GaInPSb [P3m1], ε_biax = +2% in the (0001) plane, all other strains zero; GGA-PBE; mean NN distance 2.626 angstrom; minimum first-shell distance around Sb 2.720 angstrom; first-shell Sb bond distance (max.) 2.792 angstrom
Ti2Hf2N3 [R3m], using the Hf2Zr2N3 cell parameters; GGA-PBEsol; mean NN distance 2.208 angstrom; Ti-site bond distance averaged over the first neighbor shell 2.196 angstrom
NbZrBa2O6 [P4/mmm], using the Sr2ZrNbO6 cell parameters; r²SCAN; mean NN distance 2.197 angstrom; average of the 12 shortest interatomic distances from the Ba site 2.896 angstrom
SnLi2Pb [Fm-3m], strained +1.5% in shear between [110] and [001]; GGA-PBE; mean NN distance 3.017 angstrom; minimum first-shell distance around Li 3.016 angstrom; first-shell Li bond distance (max.) 3.065 angstrom